Formula; Symmetry; System; Theory; Change in volume when sheared to 1.4% strain [%]; Change in volume when sheared to 3.5% strain [%]; Change in volume when sheared to 5.2% strain [%]; Change in volume when sheared to 6.1% strain [%]; Change in volume when sheared to 7% strain [%]; Change in volume when sheared to 7.9% strain [%]
Zr; P6_3/mmc; in shear on (10-10) along [-12-10], other stresses relaxed; r2SCAN; 0.0; 0.0; 0.0; 0.0; 0.0; 0.0